First-principles data

formula & symmetry & system & functional & remark & result \\
\hline
aqueous cleavage of the Si-N bond of Si(NH2)2F-NHSiH3 (a cluster model of silicon nitride) by water (helped by acetic acid) & - & 3 extra explicit H2O, [etchant] = 1 M, associative pathway & LC-ωPBE-D3(BJ)/SMD//B3LYP-D4 & this method missed its lab check; the change with temperature is unreliable; probably overstates the barrier, as another protonated group would leave first; ωB97M-V's Si-N barriers are far below those from measured etch rates & log10 of the per-bond transition state theory rate in s⁻¹ at 80 °C in 1 M etchant 7.3 \\
gaseous TiI4 & - & name: titanium tetraiodide & r2SCAN-D4//ωB97X-D3(BJ) & - & vertical ionisation energy (VIE) 8.85 eV \\
ordered Hf$_{0.5}$Zr$_{0.5}$O$_2$ & Cmmm, #65 & Fe substituting for Hf & DD-RSH-CAM & this method missed its lab check on levels & 0–0 transition energy for hole capture starting from charge state -2 4.17 eV; lattice relaxation energy for hole capture by the -2 charge state 1.26 eV; average phonon energy for hole capture in charge state -2 72 meV; lower-bound estimate of the Huang–Rhys parameter S for hole trapping in charge state -2 17.4; classical nonradiative hole-trapping barrier (defect charge -2 before capture) 1.69 eV; emission peak energy for radiative hole capture in charge state -2 2.92 eV \\
dissociation of adsorbed AlH(CH$_3$)$_2$Cl into adsorbed AlH(CH$_3$)$_2$ and Cl on the Al/Rh-terminated RhAl(110) surface & - & - & rev-vdW-DF2 & this method puts whole depositions too far uphill; a bond is so stretched that an adsorbate may be little more than its pieces & ΔE of reaction with adsorbates at infinite separation 0.05 eV \\
loss of O⁻ from WO$_2$(NH$_2$) on gas-phase electron attachment to leave neutral WO(NH$_2$) & - & - & B2GP-PLYP-D3(BJ)//ωB97X-D3(BJ) & not checked against measurements & thermochemical threshold at 0 K 6.30 eV \\
cyclo[CH(CH3)CH2CH2CH2CH2] adsorbed on Sc/Si-terminated ScSi(010) (axes c < a < b) & - & - & rev-vdW-DF2 & - & ΔZPE of adsorption 0.02 eV; Bader charge on the adsorbate (net) -0.16 e; change in work function due to adsorption of one adsorbate per 1.16 nm² -0.41 eV; highest-frequency harmonic mode of the adsorbate 3004 cm^-1 \\
SiC & P6$_3$mc, #186 & primary knock-on carbon atom, primary knock-on atom with 4 bonds to silicon on one of the crystallographically distinct 4H sites, supercell of 192 atoms at 0 K, launched in the [0.59 -1 0.41 -0.04] direction, 34° from head-on to a bonded atom, along a line missing the carbon atom 3.0 Å ahead by 0.4 Å & r2SCAN molecular dynamics & - & max. PKA displacement (E$_{PKA}$ = 29.7 eV) 4.83 Å \\
atomic Cl adsorbed on Rh(111) precovered with 15.9 Si per nm² & - & 1.01 nm² cell & rev-vdW-DF2 & - & Bader charge on the adsorbate (net) -0.71 e; work function shift upon adsorption 0.01 eV; highest-frequency harmonic mode of the adsorbate 297 cm^-1 \\
solid CuCl$_2$ & C2/m & etch reaction CuCl2(s) + 2 HBr(g) → CuBr2(g) + 2 HCl(g) & r2SCAN+rVV10 & - & energy of the overall reaction per atom removed 1.58 eV \\
Sc-substituted m-phase ZrO$_2$ (P21/c) with a Sc cation fraction of 12.5% and a compensating O-vacancy fraction of 3.12% & - & unstressed, disorder represented by a single Zr$_{28}$Sc$_4$O$_{62}$ quasirandom cell & r2SCAN+rVV10 & - & monoclinic angle 99.3 degrees; V per cation 35.01 Å3 \\
dried amorphous SiO2, with strained, exposed Si and 1.4 free OH per nm² & - & reaction AsH3 → AsH2* + H* (with the H going to the surface's O, opening one of the surface's Si-O bonds), 1.45 nm² cell & r2SCAN+rVV10 & one patch of a glass that a learned potential made; the slab has a lower form & length of the new H-O bond in the product 0.96 Å; length of the new As-Si bond in the product 2.33 Å \\
an O vacancy with added H near the interface of amorphous Al2O3 on bixbyite In2O3(001) & - & 7.3 Å into the bixbyite In2O3 from interface 1 & HISS & one site in one model; the passivant doesn't stay bonded at the defect; its depth differs with its charge; not checked against measurements & ΔE$_{rxn}$ of passivation at E$_F$ = (E$_c$ + E$_v$)/2 of bixbyite In$_2$O$_3$ (reference: H$_2$ molecules, negative = exothermic) -1.59 eV \\
non-crystalline Si$_3$N$_4$ with 4.3 surface NH$_2$ and 4.3 surface NH per square nanometer & - & reaction [C2H3O2]* + Ru(PhEt)(Et-chd) → [C2H3O2]Ru(PhEt)* + Et-chd (Ru(PhEt)(Et-chd) = (1-ethyl-1,4-cyclohexadiene)(ethylbenzene)ruthenium) at a full inhibitor layer of acetic acid (bound by AcOH + NH2* → C2H3O2* + NH3; 4.3 per nm²), 1.16 nm² surface unit cell, gas-phase pressure of 10 Pa & transition-state theory on rev-vdW-DF2//r2SCAN+rVV10 & not checked against measurements; crowded by its periodic images; from a constrained structure, not a true saddle; its edge-sharing tetrahedra may be unusually reactive; one patch of a glass that a learned potential made; the products lie above the transition state; the slab has a lower form; with estimated vibrations & Arrhenius parameter E$_a$ for the rate constant from the adsorbed state at 250 °C 2.56 eV; decadic logarithm of the rate coefficient in s⁻¹ for reaction out of the adsorbed state at 250 °C -9.2 \\
gas-phase EI fragmentation pathway SnFI + e⁻ → SnI + F⁺ + 2e⁻ & - & - & ωB97M-V//ωB97X-D3(BJ) & not checked against measurements & thermochemical threshold at 0 K 22.37 eV \\
gaseous Bi(NH2)3 & - & name: triamidobismuth & ωB97X-D3(BJ) & - & energy of zero-point vibrations 2.070 eV \\
amorphous HfO$_2$ film on amorphous InGaZnO$_4$ & - & mean line of the regular Hf atoms inside the amorphous HfO2 in a stack & PBEsol on HSE06 geometries & one small model of the interface; the frozen core made Hf's shifts 21% too large in test molecules & SD of the initial-state Hf 4f CLS over atomic sites 0.19 eV \\